clean Mo(110), trimethylindium adsorbed on a full inhibitor layer of aniline (bound by aniline → C6H6N* + ½ H2; 2.6 per nm²), less one molecule per cell,, 10 Pa gas pressure, 1.54 nm² cell by transition-state theory on r²SCAN+rVV10 (remark: not checked against measurements; with estimated vibrations) → log10(θ) at adsorption-desorption equilibrium for the intact molecule, 250 °C, reactions ignored 0.0
TiN (100), bare, tetrakis(dimethylamido)molybdenum adsorbed on a full inhibitor layer of butanethiol (bound by BuSH → C4H9S* + ½ H2; 5.6 per nm²), 10 Pa gas pressure, 1.78 nm² cell by transition-state theory on optB88-vdW//r²SCAN+rVV10 (remark: not checked against measurements; the reference layer relaxed to a lower form; with estimated vibrations) → log10(θ) at adsorption-desorption equilibrium for the intact molecule, 250 °C, reactions ignored -7.8